Computed values

Calculations on the (100) surface of In2PAs (space group Pca21) (10.9 Å film) with r2SCAN yield a γ_surf of 0.54 J m⁻².